Q: What does r2SCAN meta-GGA give for NiMoSi (space group F-43m)?
A: The magnetic moment is 0.64 μB per atom.

Task: estimate the DFT (PBEsol) result for the (110) surface of Fe3Sn (space group Fm-3m) (8.4 Å film).
Answer: magnetic moment 1.76 μB per atom

Task: estimate the PW91 result for a (100)-oriented surface of FeNi3 (space group Pmmn) (4.0 Å slab).
Answer: magnetic moment 1.23 μB per atom

Q: What does r2SCAN meta-GGA give for the (100) surface of WTiO4 (space group Imm2) (6.0 Å film)?
A: The magnetic moment is 0.11 μB per atom.

Q: What does DFT-LDA give for vanadium oxymonochloride (space group Pmmn)?
A: The magnetic moment is 0.67 μB per atom.

Task: estimate the RPBE result for VWO4 (space group Cmmm).
Answer: magnetic moment 0.36 μB per atom

Task: estimate the DFT (PBE) result for a (010)-oriented surface of MnP-type cobalt monoarsenide (3.5 Å slab) (remark: doubtful).
Answer: magnetic moment 0.05 μB per atom

Task: estimate the DFT (PBE) result for a (111) film of MnPt3 (about 9 Å thick, with Ta for the outermost Mn).
Answer: magnetic moment 0.56 μB per atom

Q: What does DFT (PBEsol) give for the (10-10) surface of CoFe (space group R-3m) (5.0 Å film)?
A: The magnetic moment is 2.19 μB per atom.

Q: What does DFT (PBEsol) give for CuCo (space group P-6m2)?
A: The magnetic moment is 0.79 μB per atom.

Q: What does r2SCAN meta-GGA give for the (001) surface of Cr2TiS4 (space group C2/m) (15.8 Å film)?
A: The magnetic moment is 0.88 μB per atom.

Q: What does DFT (PBE) give for TiVZrHf2N5 (space group Imm2)?
A: The magnetic moment is 0.12 μB per atom.